First-principles data

[r²SCAN+rVV10, against HSE06's band edges] ordered Sb2Se2.625S0.375 [P-1], H interstitial: deepest defect level measured from the nearest band edge = 0.50 eV, defect donor level below the conduction band edge = 0.50 eV, acceptor level above the VBM = 0.97 eV, formation energy of H_i⁺ at the VBM = 0.33 eV
[a hydrogen-like model (on r²SCAN+rVV10's band mass)] Cd5TeSe4 [P3m1], interstitial H (remark: a hydrogen-like estimate): deepest defect level measured from the nearest band edge = 0.02 eV, defect donor level below the conduction band edge = 0.02 eV
[a hydrogen-like model (on r²SCAN+rVV10's band mass)] FSbSe2Sr [P4/nmm], H interstitial (remark: a hydrogen-like estimate): deepest defect level measured from the nearest band edge = 0.00 eV, defect donor level below the conduction band edge = 0.00 eV
[a hydrogen-like model (on r²SCAN+rVV10's band mass)] TeZn [P6_422], Li dopant on a Zn site (remark: a hydrogen-like estimate): deepest defect level measured from the nearest band edge = 0.02 eV, acceptor level above the VBM = 0.02 eV
[r²SCAN+rVV10, against HSE06's band edges] ordered CdSe0.25S0.75 [Pmn2_1], Na dopant on a Cd site: deepest defect level measured from the nearest band edge = 0.39 eV, depth of the impurity acceptor level above the top of the valence band = 0.39 eV
[a hydrogen-like model (on r²SCAN+rVV10's band mass)] ordered InAs0.5P0.5 [P-4m2], H interstitial (remark: a hydrogen-like estimate): deepest defect level measured from the nearest band edge = 0.00 eV, defect donor level below the conduction band edge = 0.00 eV
[r²SCAN+rVV10, against HSE06's band edges] cinnabar (HgS) [P3_221], H interstitial: deepest defect level measured from the nearest band edge = 0.29 eV, defect donor level below the conduction band edge = 0.29 eV, acceptor level above the VBM = 1.92 eV, formation energy of H_i⁺ at the VBM = -0.03 eV
[r²SCAN+rVV10, against HSE06's band edges] HfSe2 [P-3m1], H interstitial: deepest defect level measured from the nearest band edge = 0.35 eV, defect donor level below the conduction band edge = 0.35 eV, acceptor level above the VBM = 0.81 eV, formation energy of H_i⁺ at the VBM = 0.88 eV
[r²SCAN, against HSE06's band edges] CuBe2GaS4 [I-42m], Li on Be's site: deepest defect level measured from the nearest band edge = 0.47 eV, depth of the impurity acceptor level above the top of the valence band = 0.47 eV
[r²SCAN, against HSE06's band edges] B9MgN [R-3m], Al interstitial: deepest defect level measured from the nearest band edge = 1.08 eV
[r²SCAN+rVV10, against HSE06's band edges] ordered In0.875Ga0.125P [F-43m], Al interstitial: deepest defect level measured from the nearest band edge = 0.61 eV
[r²SCAN+rVV10, against HSE06's band edges] O5V2 [C2/m], Si dopant on a vanadium site: deepest defect level measured from the nearest band edge = 1.51 eV, defect donor level below the conduction band edge = 1.63 eV, depth of the impurity acceptor level above the top of the valence band = 1.85 eV